Computed values

With SCAN+rVV10, we obtain for La2Y2TeSe3At4 (Cm, No. 8) a hole effective mass (harmonic mean over directions) of 0.582 mₑ and a ΔE_mix vs. Cm La4TeSe3At4 and Cm Y4TeSe3At4 of 10.20 meV atom⁻¹. Calculations on Pb2SnMgSe4 (Pm, No. 6) with DFT-PBEsol yield a hole effective mass (harmonic mean over directions) of 0.400 mₑ, a Voigt–Reuss–Hill shear modulus of 5.28 GPa, a VRH-averaged elastic modulus E of 14.71 GPa, a polycrystalline Poisson's ratio ν (Hill average) of 0.393 and a polycrystalline longitudinal sound velocity of 2.235 km s⁻¹. Calculations on ScInTe3 (Cmc21) with rVV10 (remark: doubtful: the gap is so narrow that the bands may be inverted) yield a hole effective mass (harmonic mean over directions) of 0.341 mₑ. With DFT-PBEsol, we obtain for CuNb2O6 (P-1, No. 2) (remark: not the ground state; doubtful) a hole effective mass (harmonic mean over directions) of 1.163 mₑ. With DFT-r2SCAN, we obtain for Pb5S2SeTe2 (C2/m, No. 12) a hole effective mass (harmonic mean over directions) of 0.162 mₑ. Calculations on Ca3SeTe2 (Immm, No. 71) with r²SCAN+rVV10+SOC yield a hole effective mass (harmonic mean over directions) of 0.343 mₑ. Calculations on Pb3SSe2 (P-3m1, No. 164) with DFT-r2SCAN (remark: doubtful) yield a hole effective mass (harmonic mean over directions) of 0.139 mₑ. Calculations on Ca4Cd2SbAsBi2 (Cm) with DFT-r2SCAN yield a hole effective mass (harmonic mean over directions) of 0.145 mₑ. Calculations on NaBiTi2O6 (Imm2, No. 44) with SCAN+rVV10 yield a hole effective mass (harmonic mean over directions) of 1.391 mₑ. Calculations on HgZn4Te5 (I-4m2, No. 119) with DFT-PBEsol yield a hole effective mass (harmonic mean over directions) of 0.138 mₑ, a Voigt–Reuss–Hill shear modulus of 21.51 GPa, a VRH-averaged elastic modulus E of 56.21 GPa, a C11 of 82.00 GPa and a C12 of 23.84 GPa. With DFT (LDA), we obtain for Sr2TeI2 (P-3m1, No. 164) a hole effective mass (harmonic mean over directions) of 0.551 mₑ, a Voigt–Reuss–Hill shear modulus of 9.55 GPa, a VRH-averaged elastic modulus E of 24.68 GPa, a C11 of 37.59 GPa and a C12 of 13.80 GPa. With DFT (LDA), we obtain for Sr4SSe3 (P4/mmm, No. 123) a hole effective mass (harmonic mean over directions) of 0.402 mₑ. With optB88-vdW, we obtain for LiAg2NbSe3S (Cm, No. 8) a hole effective mass (harmonic mean over directions) of 0.807 mₑ and a ΔE_mix vs. P-42m LiAg2NbSe4 and P-42m LiAg2NbS4 of -2.416 meV atom⁻¹. Calculations on In4AsP3 (Cm, No. 8) with DFT-r2SCAN yield a hole effective mass (harmonic mean over directions) of 0.163 mₑ, a highest Γ-point phonon frequency of the simulation cell of 322.9 cm^-1 and a ΔE_mix vs. P63mc InP and P63mc InAs of 4.589 meV atom⁻¹. Calculations on SnSiO4 (P2221, No. 17) with DFT-PBEsol yield a hole effective mass (harmonic mean over directions) of 2.942 mₑ, a Voigt–Reuss–Hill shear modulus of 17.16 GPa, a VRH-averaged elastic modulus E of 42.57 GPa, a polycrystalline Poisson's ratio ν (Hill average) of 0.240 and a polycrystalline longitudinal sound velocity of 3.894 km s⁻¹. With DFT (LDA), we obtain for YGaAl2N4 (Cm, No. 8) a hole effective mass (harmonic mean over directions) of 1.724 mₑ. With DFT-r2SCAN, we obtain for CaSiN2 (I-42d, No. 122) a hole effective mass (harmonic mean over directions) of 1.318 mₑ. With DFT (LDA), we obtain for LuScSe2BrCl (Pmm2, No. 25) (remark: doubtful) a hole effective mass (harmonic mean over directions) of 0.513 mₑ. With DFT-r2SCAN, we obtain for CaCdC2N4 (R-3m) (1 + 1 superlattice) a hole effective mass (harmonic mean over directions) of 0.908 mₑ. Calculations on In4GaAs4Sb (R3m, No. 160) with MGGAC yield a hole effective mass (harmonic mean over directions) of 0.174 mₑ. With vdW-DF3-opt1, we obtain for Ag2Ga2GeO6 (C2/m, No. 12) a hole effective mass (harmonic mean over directions) of 1.866 mₑ. Calculations on Ba2GaVO6 (Fm-3m) with DFT-PBEsol (remark: doubtful) yield a hole effective mass (harmonic mean over directions) of 1.330 mₑ. Calculations on AgCuAl2Se4 (I-42m, No. 121) with DFT-r2SCAN yield a hole effective mass (harmonic mean over directions) of 0.417 mₑ. Calculations on CsK4Cl5 (Immm, No. 71) with DFT-r2SCAN (remark: doubtful) yield a hole effective mass (harmonic mean over directions) of 1.362 mₑ. Calculations on BaCaH2N2 (I41md, No. 109) with TASK (remark: doubtful) yield a hole effective mass (harmonic mean over directions) of 0.927 mₑ. Calculations on In2C3N6 (C2/m, No. 12) with HLE17 (remark: doubtful) yield a hole effective mass (harmonic mean over directions) of 3.030 mₑ. With r²SCAN+D3(BJ)-ATM, we obtain for Sc3VO4Br4 (Fmm2, No. 42) a hole effective mass (harmonic mean over directions) of 4.293 mₑ, a max. atomic spin moment ms of 1.644 μB and a ΔE_mix vs. Pmmn ScOBr and Pmmn VOBr of 8.869 meV atom⁻¹. Calculations on MgZnTl2F6 (Fm-3m, No. 225) with WC yield a hole effective mass (harmonic mean over directions) of 1.688 mₑ. With DFT-PBEsol, we obtain for LiSc2TaO6 (R3, No. 146) (remark: doubtful) a hole effective mass (harmonic mean over directions) of 2.963 mₑ. With PBEsol+D3(BJ), we obtain for CdPSeTe2 (C2/m, No. 12) a hole effective mass (harmonic mean over directions) of 0.316 mₑ. Calculations on ScIn2AlN4 (R-3m, No. 166) with DFT-PBEsol yield a hole effective mass (harmonic mean over directions) of 0.570 mₑ, a Voigt–Reuss–Hill shear modulus of 116.8 GPa, a VRH-averaged elastic modulus E of 294.2 GPa, a C11 of 380.4 GPa and a C12 of 132.5 GPa. Calculations on KTlH2I4 (I422, No. 97) with r²SCAN+SOC (remark: doubtful) yield a hole effective mass (harmonic mean over directions) of 1.625 mₑ.